1. Ba₂AlVO₆ (Pmm2): GGA-PBE hole effective mass (harmonic mean over directions) 1.375 m0